| Compound | Space group | System | Method | Remark | Result | observed |
|---|---|---|---|---|---|---|
| fergusonite LaNbO4 | C2/c | - | r2SCAN | - | net moment 0.0 μB/atom | - |
| Tl4V2O7 | P-3m1, No. 164 | - | PBE | - | density 6.77 g/cm³; energy above competing phases -1 meV/atom; cohesive energy 4.86 eV/atom | Tl4V2O7 (phase not stated): density = 8.21 g/cm³ (292 K) |
| Lu6O7S2 | P-3m1 | - | r2SCAN | - | energy of formation -3.6 eV/atom | - |
| Ni4Mn5F18 | P321, No. 150 | - | r2SCAN+U | - | lead of the lowest order, collinear or not, over parallel spins 29 meV per magnetic atom | - |
| AcAu2 | I41/amd, No. 141 | - | r2SCAN | - | energy of formation -0.9 eV/atom | - |
| CsBaBr3 | R-3, No. 148 | - | HSEsol | - | energy of formation -2.2 eV/atom | - |
| TlMnO(OH)3 | C2, No. 5 | - | r2SCAN+U+rVV10 | - | volume 10 Å³/atom | - |
| Ba2YFe3O8 | P4/mmm, No. 123 | - | r2SCAN+U | - | calculated band gap 1.5 eV | - |
| O3-NaCrO2 | - | - | r2SCAN+rVV10 | - | bulk modulus 141 GPa | - |
| Na4Al3Ti3O12Cl | P63 | - | r2SCAN | - | density 2.09 g/cm³; energy above competing phases 56 meV/atom; cohesive energy 5.72 eV/atom | - |
| Rb2PbO3 | Cmc21, No. 36 | start: HSE06 | GW (G0W0@HSE06) | - | calculated band gap 3.7 eV | - |
| UMnSi3 | I4mm, No. 107 | - | r2SCAN | the magnetic order is undecided | largest atomic moment 2.11 μB; magnetisation 0.18 T; size of the spin polarisation at Fermi level 54 % | - |